Relaxed structures from a DFT study of CHCHCHCHCC adsorbed on Rh(100)

They can include metastable forms and reference structures, such as a clean host or a free molecule. Learned potentials proposed many of the starting structures, and made any amorphous part.

A slab (C6H4Rh80), relaxed in rev-vdW-DF2 with the first 48 atoms held:
90
Lattice="10.7803 0 0 0 10.7803 0 0 0 25" pbc="T T F"
Rh 0 0 6
Rh 2.695 0 6
Rh 5.39 0 6
Rh 8.085 0 6
Rh 0 2.695 6
Rh 2.695 2.695 6
Rh 5.39 2.695 6
Rh 8.085 2.695 6
Rh 0 5.39 6
Rh 2.695 5.39 6
Rh 5.39 5.39 6
Rh 8.085 5.39 6
Rh 0 8.085 6
Rh 2.695 8.085 6
Rh 5.39 8.085 6
Rh 8.085 8.085 6
Rh 1.347 1.347 7.906
Rh 4.043 1.347 7.906
Rh 6.738 1.347 7.906
Rh 9.433 1.347 7.906
Rh 1.347 4.043 7.906
Rh 4.043 4.043 7.906
Rh 6.738 4.043 7.906
Rh 9.433 4.043 7.906
Rh 1.347 6.738 7.906
Rh 4.043 6.738 7.906
Rh 6.738 6.738 7.906
Rh 9.433 6.738 7.906
Rh 1.347 9.433 7.906
Rh 4.043 9.433 7.906
Rh 6.738 9.433 7.906
Rh 9.433 9.433 7.906
Rh 0 0 9.811
Rh 2.695 0 9.811
Rh 5.39 0 9.811
Rh 8.085 0 9.811
Rh 0 2.695 9.811
Rh 2.695 2.695 9.811
Rh 5.39 2.695 9.811
Rh 8.085 2.695 9.811
Rh 0 5.39 9.811
Rh 2.695 5.39 9.811
Rh 5.39 5.39 9.811
Rh 8.085 5.39 9.811
Rh 0 8.085 9.811
Rh 2.695 8.085 9.811
Rh 5.39 8.085 9.811
Rh 8.085 8.085 9.811
Rh 6.743 1.342 11.727
Rh 9.427 1.342 11.724
Rh 1.345 1.353 11.718
Rh 4.043 1.354 11.723
Rh 6.754 4.039 11.719
Rh 9.445 4.035 11.711
Rh 1.354 4.053 11.742
Rh 4.038 4.057 11.735
Rh 1.345 6.724 11.739
Rh 6.73 6.745 11.72
Rh 9.435 6.739 11.732
Rh 4.031 6.756 11.741
Rh 1.343 9.428 11.724
Rh 4.048 9.442 11.736
Rh 9.427 9.43 11.724
Rh 6.727 9.414 11.754
Rh 2.672 0.046 13.537
Rh 5.394 0.035 13.542
Rh 10.771 0.003 13.546
Rh 0.001 2.693 13.548
Rh 5.392 2.678 13.535
Rh 8.097 2.689 13.549
Rh 10.762 8.095 13.543
Rh 2.692 2.697 13.552
Rh 5.387 5.302 13.596
Rh 10.778 5.374 13.553
Rh 2.615 8.132 13.625
Rh 8.09 10.776 13.553
Rh 2.725 5.421 13.668
Rh 8.135 5.359 13.65
Rh 8.06 8.088 13.669
Rh 5.315 8.201 13.869
C 7.112 6.684 14.673
C 5.806 6.691 15.131
C 3.839 8.502 15.232
C 4.879 5.737 15.652
C 3.445 6.021 15.671
C 3.026 7.42 15.683
H 3.805 9.468 15.755
H 5.245 4.906 16.265
H 2.84 5.341 16.281
H 2.151 7.646 16.306

A slab (C6H4Rh80), relaxed in rev-vdW-DF2 with the first 48 atoms held:
90
Lattice="10.7803 0 0 0 10.7803 0 0 0 25" pbc="T T F"
Rh 0 0 6
Rh 2.695 0 6
Rh 5.39 0 6
Rh 8.085 0 6
Rh 0 2.695 6
Rh 2.695 2.695 6
Rh 5.39 2.695 6
Rh 8.085 2.695 6
Rh 0 5.39 6
Rh 2.695 5.39 6
Rh 5.39 5.39 6
Rh 8.085 5.39 6
Rh 0 8.085 6
Rh 2.695 8.085 6
Rh 5.39 8.085 6
Rh 8.085 8.085 6
Rh 1.347 1.347 7.906
Rh 4.043 1.347 7.906
Rh 6.738 1.347 7.906
Rh 9.433 1.347 7.906
Rh 1.347 4.043 7.906
Rh 4.043 4.043 7.906
Rh 6.738 4.043 7.906
Rh 9.433 4.043 7.906
Rh 1.347 6.738 7.906
Rh 4.043 6.738 7.906
Rh 6.738 6.738 7.906
Rh 9.433 6.738 7.906
Rh 1.347 9.433 7.906
Rh 4.043 9.433 7.906
Rh 6.738 9.433 7.906
Rh 9.433 9.433 7.906
Rh 0 0 9.811
Rh 2.695 0 9.811
Rh 5.39 0 9.811
Rh 8.085 0 9.811
Rh 0 2.695 9.811
Rh 2.695 2.695 9.811
Rh 5.39 2.695 9.811
Rh 8.085 2.695 9.811
Rh 0 5.39 9.811
Rh 2.695 5.39 9.811
Rh 5.39 5.39 9.811
Rh 8.085 5.39 9.811
Rh 0 8.085 9.811
Rh 2.695 8.085 9.811
Rh 5.39 8.085 9.811
Rh 8.085 8.085 9.811
Rh 6.739 1.348 11.732
Rh 9.429 1.334 11.739
Rh 1.335 1.366 11.741
Rh 4.034 1.355 11.719
Rh 6.731 4.039 11.725
Rh 9.428 4.038 11.724
Rh 1.353 4.052 11.736
Rh 1.347 6.745 11.723
Rh 4.047 6.732 11.727
Rh 6.732 6.732 11.724
Rh 9.43 6.744 11.718
Rh 1.342 9.447 11.735
Rh 4.058 9.429 11.719
Rh 6.749 9.425 11.711
Rh 9.438 9.444 11.742
Rh 4.031 4.023 11.754
Rh 8.065 2.705 13.544
Rh 2.699 5.425 13.543
Rh 8.075 5.393 13.546
Rh 10.757 5.437 13.537
Rh 2.697 8.068 13.535
Rh 5.401 8.079 13.549
Rh 8.086 8.083 13.548
Rh 10.698 2.744 13.625
Rh 5.394 5.386 13.554
Rh 10.776 8.088 13.553
Rh 2.691 10.692 13.596
Rh 8.081 10.764 13.553
Rh 0.027 0.03 13.667
Rh 5.362 2.697 13.668
Rh 5.437 10.749 13.65
Rh 2.617 2.813 13.871
C 4.408 1.292 14.67
C 3.102 1.3 15.133
C 1.139 3.116 15.233
C 2.174 0.348 15.651
C 0.74 0.636 15.671
C 0.325 2.035 15.684
H 1.108 4.081 15.758
H 10.231 2.263 16.305
H 2.538 10.296 16.263
H 0.132 10.737 16.281

A slab (C6H4Rh80), relaxed in rev-vdW-DF2 with the first 48 atoms held:
90
Lattice="10.7803 0 0 0 10.7803 0 0 0 25" pbc="T T F"
Rh 0 0 6
Rh 2.695 0 6
Rh 5.39 0 6
Rh 8.085 0 6
Rh 0 2.695 6
Rh 2.695 2.695 6
Rh 5.39 2.695 6
Rh 8.085 2.695 6
Rh 0 5.39 6
Rh 2.695 5.39 6
Rh 5.39 5.39 6
Rh 8.085 5.39 6
Rh 0 8.085 6
Rh 2.695 8.085 6
Rh 5.39 8.085 6
Rh 8.085 8.085 6
Rh 1.347 1.347 7.906
Rh 4.043 1.347 7.906
Rh 6.738 1.347 7.906
Rh 9.433 1.347 7.906
Rh 1.347 4.043 7.906
Rh 4.043 4.043 7.906
Rh 6.738 4.043 7.906
Rh 9.433 4.043 7.906
Rh 1.347 6.738 7.906
Rh 4.043 6.738 7.906
Rh 6.738 6.738 7.906
Rh 9.433 6.738 7.906
Rh 1.347 9.433 7.906
Rh 4.043 9.433 7.906
Rh 6.738 9.433 7.906
Rh 9.433 9.433 7.906
Rh 0 0 9.811
Rh 2.695 0 9.811
Rh 5.39 0 9.811
Rh 8.085 0 9.811
Rh 0 2.695 9.811
Rh 2.695 2.695 9.811
Rh 5.39 2.695 9.811
Rh 8.085 2.695 9.811
Rh 0 5.39 9.811
Rh 2.695 5.39 9.811
Rh 5.39 5.39 9.811
Rh 8.085 5.39 9.811
Rh 0 8.085 9.811
Rh 2.695 8.085 9.811
Rh 5.39 8.085 9.811
Rh 8.085 8.085 9.811
Rh 4.042 1.346 11.738
Rh 1.341 1.351 11.734
Rh 6.745 1.352 11.735
Rh 1.351 4.027 11.721
Rh 4.039 4.037 11.729
Rh 6.732 4.039 11.732
Rh 9.431 4.045 11.712
Rh 1.341 6.738 11.717
Rh 4.036 6.737 11.717
Rh 6.737 6.738 11.72
Rh 9.436 6.743 11.716
Rh 1.345 9.446 11.725
Rh 4.043 9.444 11.727
Rh 6.739 9.439 11.735
Rh 9.431 9.434 11.733
Rh 9.433 1.338 11.762
Rh 2.689 5.392 13.543
Rh 5.347 5.393 13.54
Rh 2.723 8.09 13.536
Rh 5.366 8.089 13.539
Rh 2.677 0.007 13.556
Rh 5.401 0.006 13.555
Rh 2.693 2.69 13.555
Rh 5.392 2.689 13.556
Rh 0.061 5.428 13.634
Rh 7.953 5.417 13.65
Rh 0.123 8.073 13.577
Rh 8.009 8.066 13.615
Rh 0.001 2.709 13.655
Rh 8.093 2.713 13.658
Rh 8.105 10.744 13.666
Rh 10.745 10.744 13.689
C 9.462 3.94 14.603
C 9.475 5.25 15.101
C 9.409 9.968 15.077
C 9.473 8.496 15.152
H 10.557 8.023 15.339
C 8.519 6.127 15.707
C 8.462 7.59 15.673
H 9.343 10.55 16.015
H 7.67 8.027 16.29
H 7.809 5.664 16.403

A slab (C6H4Rh80), relaxed in rev-vdW-DF2 with the first 48 atoms held:
90
Lattice="10.7803 0 0 0 10.7803 0 0 0 25" pbc="T T F"
Rh 0 0 6
Rh 2.695 0 6
Rh 5.39 0 6
Rh 8.085 0 6
Rh 0 2.695 6
Rh 2.695 2.695 6
Rh 5.39 2.695 6
Rh 8.085 2.695 6
Rh 0 5.39 6
Rh 2.695 5.39 6
Rh 5.39 5.39 6
Rh 8.085 5.39 6
Rh 0 8.085 6
Rh 2.695 8.085 6
Rh 5.39 8.085 6
Rh 8.085 8.085 6
Rh 1.347 1.347 7.906
Rh 4.043 1.347 7.906
Rh 6.738 1.347 7.906
Rh 9.433 1.347 7.906
Rh 1.347 4.043 7.906
Rh 4.043 4.043 7.906
Rh 6.738 4.043 7.906
Rh 9.433 4.043 7.906
Rh 1.347 6.738 7.906
Rh 4.043 6.738 7.906
Rh 6.738 6.738 7.906
Rh 9.433 6.738 7.906
Rh 1.347 9.433 7.906
Rh 4.043 9.433 7.906
Rh 6.738 9.433 7.906
Rh 9.433 9.433 7.906
Rh 0 0 9.811
Rh 2.695 0 9.811
Rh 5.39 0 9.811
Rh 8.085 0 9.811
Rh 0 2.695 9.811
Rh 2.695 2.695 9.811
Rh 5.39 2.695 9.811
Rh 8.085 2.695 9.811
Rh 0 5.39 9.811
Rh 2.695 5.39 9.811
Rh 5.39 5.39 9.811
Rh 8.085 5.39 9.811
Rh 0 8.085 9.811
Rh 2.695 8.085 9.811
Rh 5.39 8.085 9.811
Rh 8.085 8.085 9.811
Rh 1.345 1.342 11.739
Rh 6.744 1.344 11.726
Rh 4.032 1.352 11.734
Rh 1.36 4.038 11.73
Rh 4.052 4.043 11.743
Rh 6.745 4.046 11.733
Rh 9.426 4.023 11.726
Rh 1.366 6.748 11.721
Rh 4.041 6.728 11.748
Rh 6.733 6.746 11.727
Rh 9.423 6.741 11.703
Rh 1.351 9.431 11.723
Rh 4.038 9.424 11.735
Rh 6.731 9.434 11.717
Rh 9.43 9.441 11.73
Rh 9.45 1.35 11.751
Rh 5.414 2.682 13.543
Rh 8.075 2.677 13.549
Rh 0.092 5.4 13.546
Rh 5.389 10.777 13.55
Rh 8.075 0.001 13.552
Rh 10.771 2.715 13.639
Rh 5.416 5.39 13.55
Rh 2.69 8.065 13.563
Rh 5.38 8.089 13.553
Rh 10.76 8.097 13.648
Rh 0.007 10.764 13.555
Rh 2.695 10.754 13.55
Rh 2.718 2.635 13.652
Rh 2.711 5.349 13.679
Rh 8.046 5.338 13.682
Rh 8.048 8.108 13.652
C 9.353 6.998 14.612
C 9.453 5.696 15.103
C 2.621 3.999 15.205
C 0.102 3.584 15.604
C 10.621 5.034 15.607
C 1.506 3.202 15.653
H 3.519 3.992 15.842
H 10.171 2.93 16.131
H 0.549 5.656 16.172
H 1.743 2.349 16.302

A slab (C6H4Rh80), relaxed in rev-vdW-DF2 with the first 48 atoms held:
90
Lattice="10.7803 0 0 0 10.7803 0 0 0 25" pbc="T T F"
Rh 0 0 6
Rh 2.695 0 6
Rh 5.39 0 6
Rh 8.085 0 6
Rh 0 2.695 6
Rh 2.695 2.695 6
Rh 5.39 2.695 6
Rh 8.085 2.695 6
Rh 0 5.39 6
Rh 2.695 5.39 6
Rh 5.39 5.39 6
Rh 8.085 5.39 6
Rh 0 8.085 6
Rh 2.695 8.085 6
Rh 5.39 8.085 6
Rh 8.085 8.085 6
Rh 1.347 1.347 7.906
Rh 4.043 1.347 7.906
Rh 6.738 1.347 7.906
Rh 9.433 1.347 7.906
Rh 1.347 4.043 7.906
Rh 4.043 4.043 7.906
Rh 6.738 4.043 7.906
Rh 9.433 4.043 7.906
Rh 1.347 6.738 7.906
Rh 4.043 6.738 7.906
Rh 6.738 6.738 7.906
Rh 9.433 6.738 7.906
Rh 1.347 9.433 7.906
Rh 4.043 9.433 7.906
Rh 6.738 9.433 7.906
Rh 9.433 9.433 7.906
Rh 0 0 9.811
Rh 2.695 0 9.811
Rh 5.39 0 9.811
Rh 8.085 0 9.811
Rh 0 2.695 9.811
Rh 2.695 2.695 9.811
Rh 5.39 2.695 9.811
Rh 8.085 2.695 9.811
Rh 0 5.39 9.811
Rh 2.695 5.39 9.811
Rh 5.39 5.39 9.811
Rh 8.085 5.39 9.811
Rh 0 8.085 9.811
Rh 2.695 8.085 9.811
Rh 5.39 8.085 9.811
Rh 8.085 8.085 9.811
Rh 4.042 1.346 11.733
Rh 9.431 1.346 11.712
Rh 6.733 1.35 11.716
Rh 1.345 4.036 11.734
Rh 4.03 4.04 11.726
Rh 6.737 4.036 11.717
Rh 9.448 4.046 11.721
Rh 1.35 6.737 11.738
Rh 4.032 6.738 11.727
Rh 6.738 6.731 11.717
Rh 9.438 6.734 11.729
Rh 1.344 9.44 11.735
Rh 4.037 9.434 11.735
Rh 6.738 9.432 11.72
Rh 9.437 9.427 11.732
Rh 1.358 1.348 11.762
Rh 5.385 5.417 13.536
Rh 8.084 5.384 13.543
Rh 8.082 8.042 13.54
Rh 5.387 8.062 13.539
Rh 5.405 2.818 13.578
Rh 8.05 2.756 13.633
Rh 0.006 5.389 13.555
Rh 2.688 5.372 13.556
Rh 0.007 8.087 13.555
Rh 2.689 8.096 13.555
Rh 5.411 10.704 13.616
Rh 2.733 0.019 13.667
Rh 10.764 0.009 13.658
Rh 2.733 2.658 13.689
Rh 10.769 2.697 13.654
Rh 8.06 10.648 13.65
C 9.54 1.378 14.604
C 3.513 1.323 15.077
C 8.23 1.391 15.1
C 4.984 1.389 15.152
H 5.456 2.474 15.339
C 5.89 0.379 15.673
C 7.354 0.435 15.707
H 2.93 1.253 16.014
H 5.455 10.365 16.289
H 7.818 10.506 16.402
